Computed values

## Ta2Nb2SeS11 in Pm
DFT-LDA results
remark: doubtful: it includes the strain energy of another functional's geometry
E_mix (ref. Ta4SeS11 and Nb4SeS11, both Pm): -2.093 meV/atom